First-principles data

amorphous indium-zinc oxide (2:1 In:Zn), Zn atom (neighbours O at 1.87, 1.94 and 2.00 Å; nearest metal In at 2.96 Å; 2.36 Å from the defect) at an O vacancy with one H 2.7 Å away (charge 0; as H on metal; the missing O was bonded to 3 In; the metals nearest to the vacant site are In at 1.7 Å, Zn at 2.4 Å, In at 2.5 Å, Zn at 2.5 Å and Zn at 3.2 Å) by HSE06 on r2SCAN geometries (remark: a learned potential made the glass; the structure isn't a minimum in HSE06; it may ionize in a larger cell; this form is never the stable one in HSE06) => integrated s spin density within the atom's PAW sphere -0.002 electrons, α minus β p-electron population in the atom's PAW sphere 0.010 electrons, l = 2 spin population in the atom's PAW augmentation sphere 0.016 electrons
a-SiO₂ with 4.1 F atoms/nm², etch step (*O)3SiF + HF(g) + HF(g) → (*O)2SiF2 + *OH + HF(g) (HF breaking the Si-O back bond, with a second HF as the proton's relay), fourfold-coordinated Si, initially 1.56 Å from F and 1.61/1.62/1.64 Å from its O neighbors, 1.64 Å bond dissociates, 1.45 nm² simulation cell by HSE06-D3(BJ)//r2SCAN+rVV10 (remark: one edge is a state of the slab's back; one patch of a glass that a learned potential made; one site of one small amorphous model; the surface is metastable, as it has a lower form) => vacuum-aligned lowest unoccupied level of the product slab, free of gaseous products -2.23 eV
ruthenium (0001) bearing a complete H adlayer in the fcc positions, N atom (bonded to 2 H and C, and to Ru of the surface) of intact adsorbed MeNH2, surface concentration Γ = 0.99 nm⁻² by r2SCAN+rVV10 => bonded N–H distance 1.02 Å, bonded N–C distance 1.47 Å, adsorbate–substrate bond distance d(N–Ru) 2.39 Å, height z (z = 0 at the top heavy atom of the adsorbate-free surface) 2.5 Å
bare Si0.5Ge0.5(100), with buckled dimers (p(2×2)), C atom (bonded to H and 2 O) of intact adsorbed HCOOH, coverage 0.82 per nm² by r2SCAN ΔSCF on r2SCAN+rVV10 geometries (remark: not checked against measurements; one random arrangement of the alloy) => ΔBE_i(C 1s) vs. gas-phase HCOOH, C bonded to H and 2 O 2.30 eV
3-layer stack of BN in Ab Ca Ac stacking, stacking notation starts at the bottom, capitals mark anions by rev-vdW-DF2 (remark: not checked against measurements; this method probably binds layers somewhat too strongly) => binding energy per interface between layers 20.76 meV/Å²
decomposition of adsorbed Ti(CH₃)₂ to adsorbed Ti(CH₃) and adsorbed CH₃ on Si/Ti-terminated Ti₅Si₃(0001) by RPBE//rev-vdW-DF2 (remark: this method puts whole depositions too far uphill; the program warned about an electronic state) => reaction energy E_rxn, non-interacting separate adsorbates -0.42 eV
Ti substituting for W at the coincidence interface of tetragonal WSi2(110) with Ti-terminated TiN(111), 0.71 nm² of interface per solute atom, surface cell ratio 4:9, relative rotation 0.2°, residual TiN strain 1.2% / 0.4% by RPBE (remark: the same calculation in r2SCAN missed its lab check; an idealized interface, with no sites tried inside the TiN; the conductor would break within itself first) => effect of solute on work of separation, per solute atom, Rice-Wang (positive = cohesion-enhancing, negative = embrittling), TiN-side fracture surface carrying the solute 2.13 eV
atomic B on the Si-terminated NiSi2(111) surface, 2.0 B atoms/nm², most stable site by rev-vdW-DF2 => greatest distance moved by a host atom 0.44 Å, deformation energy E_def of the host lattice 1.18 eV